compound  symmetry  case  method  remark  result
methylated amorphous SiO2 with 2.8 Si-CH3/nm² and 1.4 OH/nm² (model of SiOCH)  -  reaction Ru(tmm)(CO)3 → Ru(tmm)(CO)2* + CO (Ru(tmm)(CO)3 = tricarbonyl(trimethylenemethane)ruthenium) at a full inhibitor layer of butyltrihydroxysilane (bound by Si(nBu)(OH)3 → SiC4H11O3* + H*; 2.8 per nm²), less one molecule per cell,, supercell area of 1.45 nm²  rev-vdW-DF2//r²SCAN+rVV10  not checked against measurements; from a constrained structure, not a true saddle; one patch of a glass that a learned potential made; the slab may have a lower form  transition-state energy relative to the separated reactants 1.44 eV; ETS − EIS, with the adsorbed state as initial state (IS) 2.11 eV; ΔETS, inhibited minus uninhibited surface, each at its best site 0.23 eV
amorphous Ga2O3 (a-Ga2O3)  -  O atom (bonded to 3 Ga at 1.84 to 1.94 Å), no defects, quench #3  HSE06 on r²SCAN geometries  such values missed their lab check; a learned potential made the glass  ¹⁷O quadrupole coupling constant (C_Q) 4.09 MHz
the reaction Si2* → 2 Si* on Al/Sc-terminated Al3Sc(111)  -  -  optB88-vdW//rev-vdW-DF2  not checked against measurements  ΔE_rxn (species adsorbed separately) -0.65 eV
rutile TiO2 supercell (8 formula units) with 1 Hf substituting for Ti  -  pseudomorphic (101) film on RuO2, single-domain P-1 phase, ideal rutile frame, at 0 K and constant strain  DFT-PBEsol  the same calculation in r2SCAN+rVV10 missed its lab check; for one orientation of the dopants; undoped rutile TiO2 comes out much too soft  out-of-plane εr between E = −1 and +1 MV/cm 299; P(1 MV/cm) − P(0) along the film normal 26.41 μC/cm2; energy density ∫E dP on charging to 1 MV/cm along the surface normal 8.09 J/cm³
bare Cu(111)  -  ordered monolayer of the sulfonic acid C12H26O3S (R-SO3H → RSO3* + ½ H2, R = dodecyl), 5.21 molecules per nm², 2 per cell  rev-vdW-DF2  this kind of calculation missed its lab check; such tilts were far too large  average tail tilt angle from the surface normal 29 deg
Ir  Fm-3m  (243) surface, unreconstructed, vicinal to (111)  r²SCAN+rVV10 on rescaled PBEsol geometries  not checked against measurements  surface energy γ 3.34 J m-2
CH3NC(CH3)(O)NCH3* dissociation into CH3NC(CH3)O* and CH3N* on Ru(10-11)  -  -  rev-vdW-DF2  this method missed its lab check  energy barrier for the surface reaction from the adsorbed initial state 0.52 eV
an extra Sb atom in hydrogenated amorphous silicon carbonitride (SiCN:H) with 39% H  -  charge +3, Fermi level at mid-gap, mean over cells' lowest sites  r²SCAN+rVV10 on r²SCAN geometries  not checked against measurements; the glass is a bond-switching model; the glass settled further in some cells  heat of solution relative to bulk Sb 7.04 eV; solution energy relative to an isolated Sb atom 4.25 eV
Cu2Al3  No. 164  ideal stoichiometry  r²SCAN + transition-state theory with r²SCAN vibrations  this method missed its lab check on diffusion in compounds; a lower path may exist  local Arrhenius slope −kB ∂ln D/∂(1/T) at 300 °C for net-transport, non-tracer D of Al within the basal plane 1.30 eV; lg(D⊥c/(cm²/s)) of Al, net-transport non-tracer diffusivity, T = 100 °C -19.3; lg(D⊥c/(cm²/s)) of Al, net-transport non-tracer diffusivity, T = 300 °C -13.2; lg(D⊥c/(cm²/s)) of Al, net-transport non-tracer diffusivity, T = 400 °C -11.5; frequency factor D0 for net aluminum transport perpendicular to the c axis (not tracer diffusion) 0.02 cm²/s; activation volume for net-transport (non-tracer) diffusion of Al in the basal plane 0.94 atomic volumes
gaseous Ru(CO)3(py)  -  name: tricarbonyl(pyridine)ruthenium  ωB97M-V without VV10//ωB97X-D3(BJ)  -  total dipole moment 7.90 D
ZnO  -  gold-on-zinc substitution, charge +2, spin 1/2, about Cs symmetry, nucleus: Zn with 4 O at 1.93 to 2.05 Å, 2.03 Å from the atom with the most spin  DFT-HSE06  -  zinc-67 nuclear quadrupole coupling constant (NQCC) 26.9 MHz; EFG asymmetry parameter η 0.32; N↑ − N↓ in the atom's Voronoi cell -0.002 electrons; local s-channel spin population (PAW-sphere projection) -0.003 electrons; atomic p spin population ρp (PAW sphere) -0.003 electrons; integrated d spin density inside the atomic PAW sphere 0.003 electrons
N2H4 adsorbed on Mo(110) precovered with 3.6 Br per nm²  -  1.12 nm² cell  rev-vdW-DF2  -  adsorbate net charge from Bader charge analysis 0.07 e; work-function difference between the surface with and without the adsorbate -0.73 eV; highest harmonic vibrational frequency of the adsorbate 3340 cm⁻¹
Sc–Pt pair (neutral atoms, isolated)  -  head-on approach along the lowest potential curve found, at the stated c.m. energy  scalar-relativistic MP2  not checked against measurements; lacks spin-orbit coupling, which matters here  minimum interatomic separation R_min in a collision at 30 eV 1.297 Å; minimum interatomic separation R_min in a collision at 100 eV 1.070 Å
gaseous Hf(NH2NH)I3  -  -  ωB97X-D3(BJ)  -  permanent dipole moment 5.28 D
baddeleyite-type HfO2  -  boron-on-hafnium substitution, q = -1  DFT-r2SCAN  such values missed their lab check  O 1s binding energy shift from the defect-free crystal in the initial-state approximation, for one atom 1.6 Å from the defect centre (lower value of 2 site types at this distance) 0.53 eV; initial-state O 1s core-level binding energy shift relative to the pristine crystal, averaged over 2 atoms at 1.6 Å from the defect center (higher value of 2 inequivalent site types at that distance) 0.61 eV; initial-state O 1s core-level shift ΔEB with respect to the perfect crystal for the atom at 2.7 Å from the defect centre -0.89 eV; O 1s binding energy shift from the defect-free crystal in the initial-state approximation, for one atom 2.8 Å from the defect centre (lower value of 2 site types at this distance) -0.99 eV; initial-state O 1s core-level binding energy shift relative to the pristine crystal, averaged over 2 atoms at 2.8 Å from the defect center (higher value of 2 inequivalent site types at that distance) -0.84 eV; initial-state O 1s core-level shift ΔEB with respect to the perfect crystal for the atom at 3.2 Å from the defect centre -0.07 eV
GaN  -  bismuth-on-gallium substitution, neutral charge state, defect density 1×10²⁰ cm⁻³  r²SCAN + T-matrix and Boltzmann transport  this method missed its lab check  phonon thermal conductivity normal to the c-axis at room temperature 79.8 W/(m K); phonon thermal conductivity parallel to the c-axis at room temperature 79.1 W/(m K)
tetragonal Pt2Si  -  r2SCAN-optimized geometry  DFT-r2SCAN  -  Sharvin conductance per unit area through the (001) plane 0.985 ×10¹⁵ S/m²; Sharvin conductance per unit area through the (100) plane 0.499 ×10¹⁵ S/m²; Sharvin conductance per unit area through the (110) plane 0.543 ×10¹⁵ S/m²; Sharvin conductance per unit area through the (101) plane 0.697 ×10¹⁵ S/m²; Sharvin conductance per unit area through the (111) plane 0.628 ×10¹⁵ S/m²
P–Hg pair (neutral atoms, isolated)  -  ΔE = E_pair − ΣE_atom, lowest electronic state identified  scalar-relativistic ωB97M-V  not checked against measurements  interaction energy at a separation of 0.25 Å 11085.7 eV; interaction energy at a separation of 0.3 Å 7105.2 eV; interaction energy at a separation of 0.35 Å 4787.7 eV; interaction energy at a separation of 0.4 Å 3335.2 eV; interaction energy at a separation of 0.45 Å 2371.1 eV; interaction energy at a separation of 0.5 Å 1720.5 eV
a single Al adatom on Si(100)-(2×1), with one Cl on each dimer atom  -  -  transition-state theory on rev-vdW-DF2 with r²SCAN+rVV10's prefactor  the same calculation in r2SCAN+rVV10 missed its lab check on barriers; a lower site between the capping atoms may have been missed  per-path rate constant for hopping in the lowest-barrier direction at 25 °C 2.7e+06 s⁻¹; per-path rate constant for hopping in the lowest-barrier direction at 100 °C 3.6e+07 s⁻¹; per-path rate constant for hopping in the lowest-barrier direction at 250 °C 7.1e+08 s⁻¹; per-path rate constant for hopping in the lowest-barrier direction at 400 °C 3.7e+09 s⁻¹
non-crystalline In–Ga–Zn oxide with [In]:[Ga]:[Zn] = 4:1:1  -  O atom (bonded to 2 In and 1 Ga; to 3 In and 1 Ga without the defect; 3.64 Å from the defect) at interstitial H (charge -1; as a hydroxyl; nearest metals In at 2.3 Å, Zn at 2.4 Å, In at 2.5 Å, Zn at 2.5 Å and In at 2.7 Å)  DFT-r2SCAN  not checked against measurements; a learned potential made the glass; it may ionize in a larger cell; metals trap two of the electrons, and in HSE06 such forms are almost never as stable as charge +1; without the cell's charged background, about 0.2 eV higher per unit of positive charge; with the core hole its sign may differ  O 1s BE shift (initial state only) vs. mean O BE of the defect-free film -0.93 eV; initial-state chemical shift of the O 1s XPS binding energy from the same atom's defect-free value -0.80 eV
non-crystalline TiO2 with 4.1 surface OH groups per square nanometer  -  reaction C5H13O2Si* + H2O → C5H14O3Si + H* at a full inhibitor layer of trimethoxy(propyl)silane (bound by Si(nPr)(OMe)3 + H* → SiC5H13O2* + CH4O; 2.0 per nm²), A = 1.46 nm², P = 10 Pa  transition-state theory on rev-vdW-DF2//r²SCAN+rVV10  r2SCAN+rVV10 missed its lab check on layers' densities and losses; one patch of a glass that a learned potential made; the reference surface relaxed to a lower form  log10 of the surface reaction rate constant relative to the adsorbed state, k in s⁻¹, T = 250 °C -1.8
hydrogen-terminated germanium (111) with one Ge-H bond per top-layer atom  -  etch step (*Ge)GeHCl2 + HF(g) → *GeH + GeHCl2F(g) (HF breaking the last Ge-Ge back bond), in-plane cell area of 1.25 nm²  RPBE//r²SCAN+rVV10  not checked against measurements  pre-reaction adsorption energy (negative = favorable) -0.05 eV; reaction energy from separated reactants to separated products -0.19 eV; reaction energy ΔEr (free reactants to adsorbed products, desorption excluded) 0.10 eV; E_des of the gaseous product -0.29 eV
rhombohedral MoS2  -  titanium interstitial defect  r²SCAN+rVV10  this charge state isn't settled  shortest Ti–S bond length, q = +1 2.40 Å
H-containing amorphous SiBCN (8 at.% H, simulated as Si28B24N54C8H10)  -  reaction B-C + NH3 → B-NH2 + H-C of one molecule with one B-C bond, at one 1.64 Å bond picked for a low transition state and for a low product, with the attacked B bonded to 1 N and 2 C, and the leaving C to 2 B and 2 Si at angles of 91°, 117° and 121° to the bond  r²SCAN+rVV10  not checked against measurements; the glass is a bond-switching model; this glass's gap and easiest reactions may be those of defects  reactant complex energy with respect to the isolated molecule and the empty glass -1.33 eV